Simulation summary

- wurtzite SiGe: LDA computed widest gap near the Fermi level 0.458 eV, computed gap between filled and empty levels 0.458 eV; vs experimental value: Si0.5Ge0.5 (alloy, amorphous): optical gap 1.45 eV (film, hydrogenated a-Si,Ge:H, about 50 at.% Ge, glow discharge, Tauc plot)
- trigonal Ag₂CuIn in P3m1: PBEsol elastic constant C13 76.22 GPa, elastic constant C33 158.1 GPa, elastic constant C44 28.98 GPa, Poisson's ratio (Hill average) 0.385, longitudinal speed of sound in a polycrystal 3.716 km/s, transverse speed of sound in a polycrystal 1.606 km/s
- Heusler Co₂FeSi, neutral Si on the Fe site, supercell of 32 atoms: PBE mean outward shift of the defect site's first shell of neighbours -0.048 Å, largest shift of a host atom 0.048 Å
- SrSc2HfGe2 in I4mm: SevenNet-l3i5 (machine-learned potential) formation energy -0.47 eV/atom
- triclinic Ca₄Zr₄S₁₁O in P1: PBE (remark: doubtful) mean electron effective mass 0.54 m_e
- trigonal Fe₂Ni (101̄1) in P3̄m1, 9.9 Å thick: MACE-MPA-0 (machine-learned potential) surface energy 2.41 J/m2
- trigonal LiNiSSe (112̄0) in P3m1, 6.9 Å thick: PBEsol surface energy 0.67 J/m2
- orthorhombic CoCuGaAs (0 1 0) in Pmn2₁, 17.3 Å thick: PBE work function 4.43 eV
- rutile TiO₂ (1 1 0) in P4₂/mnm, 12.9 Å thick: PBEsol (remark: doubtful: it includes the strain energy of another functional's geometry) surface energy 0.62 J/m2; vs experimental value: TiO2 (rutile, P42/mnm): mean surface energy 2.2 J/m² (anhydrous surface)
- CuPt-ordered GaAlAs2 in R3m: PBEsol lattice constant a 4.023 Å, lattice constant c 19.70 Å, density 4.450 g/cm³, mean distance to the nearest neighbour 2.461 Å, shortest distance between two atoms 2.459 Å
- rock-salt BaS in Fm-3m, (110) surface, 6.7 Å film: HSE06 computed smallest direct gap 2.017 eV; vs experimental value: bulk BaS (NaCl type, Fm-3m): smallest direct gap 3.94 eV (single crystal, 2 K, direct gap at X point)
- orthorhombic K₂SbNbO₆ in Pmm2, neutral Sb vacancy, supercell of 40 atoms: PBEsol (remark: doubtful) net spin moment of the cell 5 μB